{"compound": "La-Ir-Pd compound LaIrPd", "space_group": "Imma", "system": "+3% biaxial strain in the (001) plane", "method": "rMS-RPBEl", "density of states within about 0.2 eV of the Fermi level [states/eV per atom]": 0.638}
{"compound": "Ba-Ag-Cd-Al compound Ba2AgCd4Al3", "space_group": "P-4m2", "method": "BEEF-vdW", "density of states within about 0.2 eV of the Fermi level [states/eV per atom]": 0.553}